Simulation summary

HfGeO4 in P21212 by GGA-PBEsol => speed of sound (shear waves, polycrystal) 3.071 km/s, θ_D from elastic constants 465.7 K